{"compound": "MgGa2GeO6", "space_group": "R3, no. 146", "system": "lattice fixed to that of MgGa2SnO6", "method": "HSE06 hybrid DFT", "computed minimum direct band gap [eV]": 4.314}